With DFT-r2SCAN, we obtain for interstitial O at the (11-21)[1-100] symmetric tilt grain boundary in hcp Ti (O boundary coverage Γ = 1/(0.25 nm²), extension normal to the boundary at 0 K with the in-plane lattice clamped, bicrystal with 36 sites, least width 5.1 Å and 13 Å between adjacent boundaries, its length with clean boundaries defining zero strain) (remark: a lower structure of the boundary may exist; the cell's two boundaries interact; the boundary hardly binds this guest, so it's unlikely to reach this coverage; a rearranged structure's, as it gave way in part first, so it may depend much on the loading steps; a magnetic state lies lower at the highest stress) a distance between the Ti-Ti neighbours that the load stretches most (at the highest stress) of 4.89 Å, a radius of the largest void, to the nearest nucleus (at the highest stress) of 2.5 Å and a largest lateral slip between neighbouring atoms (at the highest stress) of 1.7 Å.
With HSE06 (relaxed in HSE06), we obtain for F_O in amorphous In-Zn oxide (In:Zn = 1:5) (fourfold oxygen site, Zn–O bonds of 1.96, 1.99, 2.01 and 2.09 Å before substitution, εF at the CBM, ½F₂ and ½O₂ as references) (remark: a learned potential made the glass; not checked against measurements; one site in one model; includes a lasting rearrangement of the glass) a formation energy (charge +1) of -1.76 eV.
Calculations on tetragonal (P42/nmc) HfO2 with Ca on 3.12% of the cation sites and Mo on 3.12% of the cation sites (stress-free, one quasi-random Hf30CaMoO64 cell) with r2SCAN+rVV10 yield an effective coordination number of O of 3.2 and a mean bond length of O of 2.115 Å.
Calculations on AlH₂I* → AlHI* + H* on the Al-terminated D0₂₃ ZrAl₃(110) surface with harmonic transition-state theory on optB88-vdW//rev-vdW-DF2 (remark: the same calculation in rev-vdW-DF2 missed its lab check on barriers) yield a log10 of the forward rate constant in s⁻¹ (200 °C) of 9.7, a log10 of the forward rate constant in s⁻¹ (300 °C) of 10.4, a log10 of the forward rate constant in s⁻¹ (400 °C) of 10.9, a log10 of the backward rate constant in s⁻¹ (300 °C, per site at unit coverages) of 11.9 and a log10 of the reaction probability per collision from the gas (300 °C) of 0.0.
Calculations on the removal of one surface atom as TiF4(g) on hydroxylated anatase TiO₂(001) with 4.7 × 10¹⁴ terminal OH cm⁻² and 4.7 × 10¹⁴ adsorbed HF cm⁻² (A = 1.28 nm² per surface cell) with rev-vdW-DF2//r2SCAN+rVV10 (remark: not checked against measurements; a rebuilt layer, which a real surface needn't reach; an upper bound) yield a removal energy (at the easiest site found, with any ligands taken from the surface) of 3.43 eV.
With rev-vdW-DF2//r2SCAN+rVV10, we obtain for the reaction GaMe3 → GaMe2* + Me* (dissociative adsorption) on fully dehydroxylated α-quartz SiO₂(0001) surface terminated by siloxane bridges (lateral cell size 1.44 nm²) (remark: not checked against measurements; another bond may react more easily; may be largely strain) a reaction energy (from the separated reactants to the product) of 2.18 eV.
With optB88-vdW//rev-vdW-DF2, we obtain for the reaction Ru(Me-amd)2(CO)2* → Ru(Me-amd)(CO)2* + Me-amd* on Al-terminated RuAl(100) precovered with 4.3 C2H5 per nm² (1.61 nm² cell, Me-amd: N,N'-dimethylacetamidinate) (remark: the same calculation in rev-vdW-DF2 missed its lab check on clean surfaces' barriers; the barrier may be too high, as the path starts above the reactants' lowest state; only an estimate, as no saddle converged) an activation barrier from the adsorbed reactant of 1.74 eV and an energy of the transition state relative to the gas-phase reactant of 0.46 eV.
With r2SCAN+rVV10//rev-vdW-DF2, we obtain for the dissociation of MoBr₄* into MoBr₃* and Br* on the Si-terminated Mo₃Si(110) surface precovered with 8.9 Si atoms/nm² (lateral cell area: 1.35 nm²) (remark: the same calculation in rev-vdW-DF2 missed its lab check on clean surfaces' barriers; the saddle has no imaginary mode on a rigid slab; the clean surface was searched harder than the layer) an energy of the transition state less that on the clean surface, both relative to the gas of 0.58 eV.
With r2SCAN+rVV10, we obtain for initially clean m-HfO₂(001) with 8.5 HBr/nm² adsorbed (rearranged structure) (A = 1.05 nm² per surface cell) (remark: a rebuilt layer, which a real surface needn't reach) a number of broken back bonds in the cell of 11.
Calculations on the cleavage of the Si-O bond of Si(SiH₃)₃-OH, a cluster model of silicon, by H₂O in aqueous solution (3 further explicit waters, in pure water, a second alternative to the lowest path found, associative path) with DLPNO-CCSD(T)/CBS//B3LYP-D4 plus ωB97M-V/SMD solvation (remark: this method missed its lab check) yield a Gibbs energy barrier at 25 °C (largest rise from the reactants or any minimum reached first) of 119.3 kJ/mol.
With DFT-r2SCAN, we obtain for a Zr_Al-V_N pair in AlN (charge state -2) (remark: such values missed their lab check) an initial-state N 1s binding-energy shift from the perfect crystal (one atom 2.6 Å from the defect's centre) of -1.14 eV, an initial-state N 1s binding-energy shift from the perfect crystal (mean over 2 atoms 2.7 Å from the defect's centre) of -1.13 eV, an initial-state N 1s binding-energy shift from the perfect crystal (one atom 2.9 Å from the defect's centre) of -0.68 eV, an initial-state N 1s binding-energy shift from the perfect crystal (mean over 4 atoms 3.3 Å from the defect's centre) of -1.25 eV, an initial-state N 1s binding-energy shift from the perfect crystal (mean over 2 atoms 3.6 Å from the defect's centre) of -1.00 eV and an initial-state N 1s binding-energy shift from the perfect crystal (mean over 2 atoms 3.8 Å from the defect's centre) of -0.83 eV.
Calculations on Al on Y's site next to N on O's site in cubic Y2O3 in Ia-3 (charge -1, C1 symmetry) with PBEsol at r2SCAN's lattice yield a mean distance from Al to 3 O neighbours (for the defect's Al) of 1.913 Å and a bond length N-Al (at the defect) of 1.931 Å.